First-principles data

We ran LMBJ on AlBaBO$_{3}$F$_{2}$ (P6$_{3}$/m) (external pressure of 12 GPa) (remark: doubtful) and found that its directional harmonic mean hole mass ⟨1/m$_{h}$*⟩⁻¹ is 4.393 m₀.
When Sn3Ge3Se2Te4 (Cm) is calculated with r²SCAN+rVV10, the unit-cell edge length a is 21.99 Å, the b-axis lattice constant is 4.239 Å, the c-axis length is 7.672 Å, the crystallographic density D$_{x}$ is 6.093 g/cm^3, the average distance from each atom to its closest neighbor is 2.841 Å and the conventional unit-cell parameter β is 108.8 degrees.
We ran DFT (PBEsol) on MgGa2SSe3 (P1) (+2% uniaxial strain along [001]) and found that its strain energy per atom is 1.499 meV/atom and its tension-positive uniaxial stress is 1.041 GPa.
We ran HSE12s on Al$_{4}$W (I4/m) and found that its volume is 15.1 Å³ per atom.